PBEsol predicts that the (010) AlScY2N4 surface (C2/m, no. 12) (6.5 Å film) has a minimum interatomic distance of 1.849 Å.
r2SCAN predicts that SrPdIn4 (P21/m) has a minimum interatomic distance of 2.668 Å.
HSE06 gives Ta2Mn2O7 (C2/m, no. 12) (remark: not the ground state) a minimum interatomic distance of 1.837 Å.
r2SCAN gives Cr2FeSe4 (C2/m, no. 12) a minimum interatomic distance of 2.520 Å.